Calculated properties

compound	space group	system	theory	remark	result
Cu-Co-Al compound CuCoAl	Pmmm	-	DFT-PBE	-	frequency of the lowest Γ-point optical mode (negative values denote imaginary frequencies) 108.2 1/cm
BiSbCl3I3	P3	-	PBE+D3(BJ)	-	frequency of the lowest Γ-point optical mode (negative values denote imaginary frequencies) 39.44 1/cm; ε∞ (isotropic average) 5.547; static refractive index n(0) averaged over directions 2.355; ne − no -0.426
manganese indium gallium oxide MnInGaO4	R3m	-	SevenNet-l3i5 (machine-learned potential)	not the ground state	frequency of the lowest Γ-point optical mode (negative values denote imaginary frequencies) 80.35 1/cm
K4ZnBiAs	R3m	+1% biaxial strain in the (10-10) plane	PET-OMAD-S (machine-learned potential)	-	frequency of the lowest Γ-point optical mode (negative values denote imaginary frequencies) 23.93 1/cm
TiF2Br2	Cmmm	(010)-plane biaxial strain: -0.8%	PBE+D3(BJ)	-	frequency of the lowest Γ-point optical mode (negative values denote imaginary frequencies) 54.75 1/cm
Fe2AuGa	Fm-3m	-	SevenNet-l3i5 (machine-learned potential)	-	frequency of the lowest Γ-point optical mode (negative values denote imaginary frequencies) 109.0 1/cm
trigonal Te	P3221	+0.8% biaxial strain in the (0001) plane	PET-MAD-S 1.6+D3(BJ) (machine-learned potential)	-	frequency of the lowest Γ-point optical mode (negative values denote imaginary frequencies) 87.12 1/cm
magnesium iron hexahydride	Fm-3m	-	DFT-PBEsol	-	frequency of the lowest Γ-point optical mode (negative values denote imaginary frequencies) 222.0 1/cm
Hg2SSe	P3m1	-	DFT-PBEsol	-	frequency of the lowest Γ-point optical mode (negative values denote imaginary frequencies) 21.10 1/cm
antifluorite lithium telluride	Fm-3m	-	rSCAN	-	frequency of the lowest Γ-point optical mode (negative values denote imaginary frequencies) 247.7 1/cm
aluminium hydride	R-3c	uniaxial strain ε = +2% along [0001]	DFT-PBE	-	frequency of the lowest Γ-point optical mode (negative values denote imaginary frequencies) 304.6 1/cm
SnMgS2	I4mm	-	MACE-MPA-0+D3(BJ) (machine-learned potential)	-	frequency of the lowest Γ-point optical mode (negative values denote imaginary frequencies) 54.27 1/cm